DFT results

compound, space group, system, theory, result
Fe2CoPd, P4/mmm, -, BLYP, density of states N(E) averaged over approximately EF ± 0.2 eV 0.718 states/eV per atom; mean carrier speed at the Fermi energy 3.384 10⁵ m/s; spin polarization near the Fermi level -61.27 %; largest local spin magnetic moment μ_spin 2.899 Bohr magnetons
AlSb, -, "(110) thin film, about 8 Å thick", revPBE, density of states N(E) averaged over approximately EF ± 0.2 eV 0.400 states/eV per atom